Calculated properties

At the collision-limit rate theory on PW6B95-D3(BJ)//ωB97X-D3(BJ) level, the gas-phase ligand exchange InCp + AlH3 → InH + AlH2Cp (remark: not checked against measurements; no saddle was found, and the real rate may be far lower; one step's saddle wasn't found in DFT) shows a log10 k∞ at 100 °C (upper limit, k∞ in cm³ molecule⁻¹ s⁻¹) of -19.6, a log10 k∞ at 200 °C (upper limit, k∞ in cm³ molecule⁻¹ s⁻¹) of -17.3, a log10 k∞ at 300 °C (upper limit, k∞ in cm³ molecule⁻¹ s⁻¹) of -15.8 and a log10 k∞ at 400 °C (upper limit, k∞ in cm³ molecule⁻¹ s⁻¹) of -14.7.
At the LAK ΔSCF on r2SCAN geometries level, InGaZnO4 with an amorphous structure (defect-free quenched configuration #4) (remark: such values missed their lab check; a learned potential made the glass) shows a change in the mean O 1s − In 3d binding energy difference relative to crystalline In2O3 of 0.26 eV, a shift in the mean binding-energy separation (O 1s minus Ga 2p) with respect to crystalline β-Ga2O3 of -0.24 eV and a change in the mean O 1s − Zn 2p binding energy difference relative to crystalline ZnO of -0.44 eV.
At the r2SCAN + Boltzmann transport with a constant mean free path level, orthorhombic Y3In5 (Cmcm) (DFT-r2SCAN optimised structure, b0 < a0 < c0) (remark: not checked against measurements) shows an orbital MR (B ⊥ I, Bλ = 100 T nm, three-axis average) of 4.2 %, an orbital MR (B ⊥ I, Bλ = 1000 T nm, three-axis average) of 74 %, an orbital Δρ/ρ (B ∥ I, three-axis average, Bℓ = 100 T nm) of 1.8 % and an orbital Δρ/ρ (B ∥ I, three-axis average, Bℓ = 1000 T nm) of 20 %.
According to r2SCAN+rVV10, an M-phase (P21/c) Hf0.5Zr0.5O2 (-111) film with 6 layers of metal ions and vacuum on both sides (Hf and Zr in alternate planes, bare, doped with 2 N for O and 1 O vacancy per 44 Å² cell, dopants in the second cation layer) (remark: this method missed its lab check; includes a move of the O vacancy to the surface) has a dopant E_seg vs. mid-film position (favorable if negative) of -0.492 eV per N.
At the HSE06 on r2SCAN geometries level, an In atom (bonded to 5 O at 2.08 to 2.19 Å) in amorphous ternary oxide containing indium and zinc in a mole ratio of 5 to 1 (defect-free quenched configuration #2) (remark: such values missed their lab check, which had only other elements; a learned potential made the glass; the sign means little, as η is near 1) shows a ¹¹⁵In NQCC (C_Q) of 254 MHz.
At the scalar-relativistic CCSD(T) level, an isolated Ne⁰–I⁰ atom pair (energy: CM frame, scattering: classical, potential: repulsive part, state: lowest found) (remark: not checked against measurements) shows a σm at 100 eV of 3.50 Å², a σm at 300 eV of 2.13 Å², a σm at 1000 eV of 1.05 Å² and a σm at 3000 eV of 0.489 Å².
According to r2SCAN+rVV10, a free-standing (111) film of 3 cation layers cut from polar orthorhombic (Pca21) HfO2 (polar axis c, with 4 × (O replaced by 2 F) on each face per 45 Å² cell, faces named by its polarization as cut) (remark: not checked against measurements; the film left that phase as it relaxed, and what it became depends on the search) has an average M–O_3c bond length on the positive polar face of 2.11 Å, a mean net Bader charge of O coordinated to 3 metal atoms at the positive polar face of -1.30 e, an average M–O_4c bond length on the positive polar face of 2.18 Å and a mean net Bader charge of O coordinated to 4 metal atoms at the positive polar face of -1.33 e.
According to HSE06 ΔSCF on r2SCAN+rVV10 geometries, a C atom (in a molecule with no bond to the surface; bonded to 3 H and O; one of 3 alike) of intact adsorbed SiPh(OMe)3 on a-SiO2 (4.1 Si-CH3/nm²) (surface coverage 0.69 nm⁻²) (remark: its lab check passed, but had no case like this; one small patch, and a learned potential made the glass) has a C 1s binding energy (referenced to the vacuum level of the adsorbate-free surface, calibrated to one measured line) of 291.50 eV.
According to hybrid DFT (HSE06), an O vacancy (charge +1; the missing O was bonded to 3 Ga; nearest metals Ga at 1.9 Å, Ga at 2.2 Å, Ga at 2.6 Å, Ga at 2.7 Å and Ga at 2.9 Å) in Ga2O3 with an amorphous structure (remark: not checked against measurements; a learned potential made the glass) has a relative energy referenced to the average of the two adjacent charge states (if positive, not stable at any Fermi level) of 0.76 eV.
According to hybrid DFT (HSE06), a nearest-neighbor V_{Hf}–H_{i} pair in zircon-type hafnium silicate (energetically preferred configuration in each charge state) (remark: not checked against measurements) has a relaxation volume at charge -3, Fermi level at the top of the valence band of 9.8 Å^3, a relaxation volume (charge state -3, electron reservoir at the CBM) of -2.0 Å^3, a linear strain dependence of the formation energy under in-plane biaxial tension on (001), defect charge -3, Fermi level pinned at the valence band edge of -110 meV/%, a strain sensitivity of the defect formation energy under [100] uniaxial tensile stress, signed minimum over orientations (q = -3, Fermi level at VBM) of -60 meV/% and a formation energy change per unit tensile strain under [100] uniaxial stress, highest value over orientations, q = -3, EF at the valence band maximum of -45 meV/%.
According to DFT (r2SCAN), the point defect C_{i} in cubic CoSi (cobalt monosilicide) (P213) (alternative low-energy interstitial position, C with 3 Co and 3 Si neighbours, 1.77 Å from the nearest Si site of the perfect lattice) has a C LVM energy (lowest of 3 modes, fixed host) of 80 meV, a C vibrational energy ħω (middle of three modes, frozen host lattice) of 80 meV and a highest C vibrational frequency ħω in the rigid-lattice approximation of 82 meV.
At the r2SCAN-D4/SMD//B3LYP-D4 level, the splitting of the germanium model compound GeH(OH)2-GeH3 at the Ge-Ge bond by the HF2⁻ anion in water (associative attack at 1 molar etchant, with 3 more water molecules included explicitly) (remark: this method missed its lab check; ωB97M-V's barriers for Ge and SiGe are far above those from measured etch rates) shows a Gibbs free energy barrier at 25 °C (largest rise from the reactants or any preceding minimum) of 111.3 kJ/mol and a lg(k/s⁻¹) per bond from Eyring theory at 25 °C and c(etchant) = 1 mol/L of -6.7.
According to transition-state theory on rev-vdW-DF2//r2SCAN+rVV10, the reaction O-H* + Hf(NMe2)4 → O-Hf(NMe2)3* + HNMe2 (Hf(NMe2)4 = tetrakis(dimethylamido)hafnium) at a full inhibitor layer of butylphosphonic acid (bound by BuPO3H2 + OH* → PC4H10O3* + H2O; 3.4 per nm²) on amorphous TiO2 surface with an OH density of 4.1 nm⁻² (1.46 nm² supercell, gas pressure 10 Pa) (remark: not checked against measurements; from a constrained structure, not a true saddle; one patch of a glass that a learned potential made; the final products' energy is unknown; with estimated vibrations) has a log10 of net reaction events per site per second at 150 °C, disregarding competing reactions of -71.3, a log10 of net reaction events per site per second at 250 °C, disregarding competing reactions of -58.9 and a log10 of net reaction events per site per second at 350 °C, disregarding competing reactions of -50.4.
According to r2SCAN+rVV10, AlCl3 on p(2×2)-O/Pt(111), 0.25 ML O in fcc hollows (non-dissociative adsorption, θ = 0.94 nm⁻²) has an adsorbate charge state from Bader charge analysis (net charge, electron gain negative) of 0.24 e and a ΔΦ_ads of 0.57 eV.
At the DFT-PBEsol level, Al migration by the vacancy mechanism in C54 TiSi2 (Fddd) (path: the lowest for long-range travel within one plane, on Ti's site, paired with a vacancy of Ti) (remark: a rival form or path lies close; not checked against measurements) shows a migration energy Em at ΔV/V0 = -1.5% (hydrostatic) of 4.228 eV, a migration energy Em at ΔV/V0 = +1.5% (hydrostatic) of 3.979 eV, a migration energy at -2% biaxial strain in the (001) plane of 4.331 eV, a migration energy at +2% biaxial strain in the (001) plane of 3.754 eV, an activation energy for migration with uniaxial stress along [100] giving -1% strain of 4.129 eV and an activation energy for migration with uniaxial stress along [100] giving +1% strain of 4.066 eV.
At the PBEsol on r2SCAN geometries level, interstitial lithium at an IDB*-type inversion domain boundary on the (10-10) plane of hexagonal ZnO (zinc oxide) (P63mc) (net charge +1 e) (remark: not checked against measurements) shows a minimum segregation energy over the fault sites (E_seg < 0 when bound) of -0.256 eV.
At the r2SCAN+rVV10 level, the reaction P-O + H2 → P-H + H-O of one molecule with one P-O bond in phosphosilicate glass with one P to eight Si (modelled as Si32P4O74) (at one 1.55 Å bond picked for a low transition state, with the attacked P bonded to 4 O, and the leaving O to 1 P and 1 Si at an angle of 147° to the bond) (remark: not checked against measurements; the glass is a bond-switching model) shows an encounter complex energy relative to the infinitely separated molecule and glass of -0.03 eV.
According to r2SCAN+rVV10, single Ni atom on free-standing ML 1H-WS2 with a pair of nearest-neighbour vacant S columns (at its final position after adsorption) (remark: this method missed its lab check) has a d⊥ from the sheet mid-plane of 1.76 Å.
According to harmonic transition-state theory on rev-vdW-DF2, BH3* dissociation to BH2* + H* at the (111) surface of rhodium (remark: this method missed its lab check on barriers) has a log10 k_fwd (s⁻¹) at 200 °C of 13.0, a log10 k_fwd (s⁻¹) at 300 °C of 13.1, a log10 k_fwd (s⁻¹) at 400 °C of 13.1, a log10 kb (s⁻¹ per site, unit coverages) at 300 °C of 11.1 and a reactive sticking coefficient at 300 °C (log10) of 0.0.
At the hybrid DFT (HSE06) level, interstitial H near the interface of SiO2 on Si(001) (model 2) (0.1 Å into the Si from interface 2, bonded to 2 Si at charge +1, bonded to 1 Si at charge -1) (remark: one site in one model; this method missed its lab check) shows an isotropic HFCC (29Si) of the atom with the largest spin population, charge state 0 of -155.3 MHz.
At the scalar-relativistic LDA level, an isolated pair of neutral Mg and I atoms (lowest electronic state found, relative to the separate atoms) (remark: not checked against measurements) shows a pair interaction energy at an interatomic distance of 1.1 Å of 73.11 eV, a pair interaction energy at an interatomic distance of 1.2 Å of 50.13 eV, a pair interaction energy at an interatomic distance of 1.3 Å of 34.87 eV, a pair interaction energy at an interatomic distance of 1.4 Å of 24.19 eV, a pair interaction energy at an interatomic distance of 1.5 Å of 16.43 eV and a pair interaction energy at an interatomic distance of 1.6 Å of 10.73 eV.
According to PBEsol + Boltzmann transport with a constant mean free path, orthorhombic Ca2Zn3Sn6 (Cmcm) (crystal structure from r2SCAN, cell edges c, a, b in order of increasing length) (remark: the same calculation in r2SCAN missed its lab check; the mean Hall coefficient's sign depends on the scattering that is assumed) has a Hall carrier concentration nH at 295 K (from the magnitude of the mean RH) of 2.35 ×10²² cm⁻³ and a ratio of Hall mobility to mean free path (in nm) at 295 K of 0.854 cm²/Vs.
According to rev-vdW-DF2//r2SCAN+rVV10, the removal of one surface atom as Co(g) on initially bare CoSi2(111), ending in a Si-Co-Si trilayer, after adsorbing 8.2 H per nm² (1.10 nm² supercell) (remark: not checked against measurements; an upper bound) has a removal energy at the easiest site found, with any ligands taken from the surface of 7.15 eV.
At the r2SCAN+rVV10 level, Ti interstitial inside the layer of free-standing monolayer 2H-MoS2 (remark: the same atoms are lower as another defect; such values missed their lab check) shows an E(+1/0) - E_VBM of 0.34 eV, an E_CBM - E(+1/0) of 1.42 eV, a CTL (+1/0) w.r.t. vacuum of -5.82 eV, an E(0/-1) - E_VBM of 1.44 eV, an E_CBM - E(0/-1) of 0.33 eV and a CTL (0/-1) w.r.t. vacuum of -4.72 eV.
According to CCSD(T)//ωB97X-D3(BJ), the gas-phase protolysis MoO2Cl2 + H2O2 → MoO2(OOH)Cl + HCl (remark: the same calculation in ωB97M-V missed its lab check on transition metals' reaction enthalpies) has a ΔH of reaction at 298 K of 11.2 kJ/mol.
According to LAK on r2SCAN geometries, a Zn atom (bonded to 4 O at 1.94 to 2.06 Å) in non-crystalline In–Ga–Zn oxide with [In]:[Ga]:[Zn] = 2:1:2 (defect-free quenched configuration #3) (remark: such values missed their lab check; a learned potential made the glass) has a C_Q(⁶⁷Zn) of 21.3 MHz.
According to a collision-limit estimate on PBE0-D3(BJ), the gas-phase reaction SnMe3(dmae) → SnMe3 + dmae (dmae: 2-dimethylaminoethoxo) (remark: not checked against measurements) has an upper limit of log10 k∞ (k∞ in s⁻¹) at 200 °C of -15.5, an upper limit of log10 k∞ (k∞ in s⁻¹) at 300 °C of -9.3 and an upper limit of log10 k∞ (k∞ in s⁻¹) at 400 °C of -4.9.
According to ωB97M-V/SMD//B3LYP-D4 with no outer waters, the [Ru(C2H4N4)(H2O)5]³⁺ complex in water (octahedral, doublet, ligand bound by 1 ring N, protonated at ring N; ligand, in any protonation state: 3-amino-1,2,4-triazole) has a highest occupied molecular orbital (HOMO) energy of -9.379 eV, a LUMO energy (may be a diffuse state) of -1.816 eV, an implicit solvation energy of -1779.5 kJ/mol and a dipole moment (origin at the center of mass) of 8.91 D.
According to hybrid DFT (HSE06), a regular In-O bond near the interface of amorphous HfO2 on amorphous InGaZn4O7 (0.7 Å into the amorphous InGaZn4O7 from interface 2, total charge 0, reaction: among the atoms of In-O + HF, a step that breaks Ga-F, Zn-O, Zn-O, Zn-O, O-Hf, Hf-O, Hf-O and O-H and forms Zn-F, Zn-O, Zn-O, O-Hf, O-Hf, Hf-O, Hf-O and O-H) (remark: one path at one site in one model; a more direct path may be much lower; an end point may not be fully relaxed; may include a change elsewhere in the stack; more than one step, with one saddle converged; not checked against measurements) has a saddle-point energy relative to the neutral site and HF at infinite separation of 0.31 eV.
According to DD-RSH-CAM, Cr on Al's site in wurtzite AlN (P63mc) (remark: this method missed its lab check) has a highest thermodynamically stable charge state of 1 e and a lowest stable net charge of -2 e.
According to ωB97M-V//ωB97X-D3(BJ), gas-phase GeH2(NH2) fragmentation yielding GeH2 and NH2 (remark: not checked against measurements) has a BDE(0 K) of 2.48 eV.
According to optB86b-vdW, a parallel bilayer of WS2 sliding from AbA BcB to AbA CaC stacking (under a vertical pressure of 4 GPa, sites lettered from the bottom, anions in capitals) (remark: not checked against measurements; sensitive to the choice of valence shells) has a FK-model line energy of a shear stacking boundary of 1.537 eV/nm, a tensile-type domain boundary energy (Frenkel-Kontorova) of 2.442 eV/nm and a tensile domain wall width (Frenkel-Kontorova model) of 4.30 nm.